First-principles data

With RPBE ΔSCF on r2SCAN+rVV10 geometries, we obtain for a surface Ta atom (bonded to H and 10 Ta, and to C and Pt of the adsorbate; 0.2 Å above the adsorbate-free surface's top heavy atom) beside reacted Pt(MeCp)Me3 (split into C8H13Pt (on Ta) and CH3 (on Ta)) on clean Ta(110) surface (coverage = 0.81/nm2) (remark: its lab check passed, but had no case like this; other products may be lower) a core-level Ta 4f7/2 binding energy (from the Fermi level, calibrated to one measured line) of 22.24 eV and a core-level Ta 4f7/2 binding-energy shift (relative to the substrate's own line) of 0.67 eV.